Computed values

Task: estimate the HSE result for YScIn$_{2}$N$_{4}$ [#25] (uniaxial strain ∥ [100]: +0.8%).
Answer: theoretical band gap E$_{g}$ 2.30 eV

Task: estimate the GGA-PBEsol result for HfCo$_{4}$Al$_{8}$ [#139] ((110) biaxial strain, ε = +1.5%).
Answer: theoretical band gap E$_{g}$ 0.00 eV

Task: estimate the r²SCAN result for ZrS [P4/nmm] (-1% biaxial strain in the (100) plane).
Answer: theoretical band gap E$_{g}$ 0.00 eV
When unstrained ZrS (NaCl type, Fm-3m) is measured, the band gap is 0 eV (a metal, no gap).

Q: What does rev-vdW-DF2 give for tungsten carbide [#186]?
A: The theoretical band gap E$_{g}$ is 0.00 eV.
Experiment gives WC (P-6m2) a band gap of 0 eV (a metal, no gap).